HSE06-D3(BJ)//r2SCAN+rVV10 with a ωB97M-V cluster correction predicts that the etch step (*N)2Si(OH)2 + H2O(g) → (*N)Si(OH)3 + *NH (H2O breaking the Si-N back bond, with a neighbouring group of the surface as the proton's relay; once the site has reacted with 1 H2O) on (10-10) surface of β-Si3N4 terminated by NH2 (4.5 nm⁻²) and NH (4.5 nm⁻²) (1.32 nm² surface cell) (remark: not checked against measurements) has an E_ads of the reactant (negative if bound) of -0.61 eV and an energy of reaction (infinitely separated reactants to product) of -0.25 eV.
HSE predicts that a chlorine–vacancy defect pair (Cl_O–V_O) in cuprite (Cu2O) (minimum-energy configuration at every charge state) (remark: the supercell may bias an open shell's anisotropy; not checked against measurements) has a biaxial strain coefficient of the defect formation energy ((001) plane, tensile positive), lowest value over all orientations, charge state 0 of 6 meV/%, a largest (most positive or least negative) strain derivative of the formation energy among defect orientations, (001) biaxial tension, q = 0 of 35 meV/%, a strain derivative of the defect formation energy for uniaxial stress along [110] (tensile strain positive), charge state 0, minimum over defect orientations of -43 meV/% and a strain sensitivity of the defect formation energy under [110] uniaxial tensile stress, signed maximum over orientations (q = 0) of 53 meV/%.
transition-state theory on PBEsol with r2SCAN+rVV10's prefactor predicts that a single Y adatom on bare GaN(10-10) (remark: the same calculation in r2SCAN+rVV10 missed its lab check on barriers; the adatom is metastable, as it's lower once it enters or rearranges the surface) has a single-path hopping rate in the second most favourable direction at 25 °C of 1e-37 s⁻¹, a single-path hopping rate in the second most favourable direction at 100 °C of 1.1e-27 s⁻¹, a single-path hopping rate in the second most favourable direction at 250 °C of 2.8e-16 s⁻¹ and a single-path hopping rate in the second most favourable direction at 400 °C of 6e-10 s⁻¹.
optB88-vdW//rev-vdW-DF2 gives MoOCl4* → MoCl4* + O* on Mo(110) precovered with 10.7 CO/nm² (surface cell area 1.12 nm²) (remark: the same calculation in rev-vdW-DF2 missed its lab check on clean surfaces' barriers; the layer rearranges into a higher form than its reference, and a lower one may exist; only an estimate, as no saddle converged; it binds differently on the clean surface) a transition-state destabilization relative to the clean surface, both energies referenced to the gas (positive = less stable) of 5.63 eV.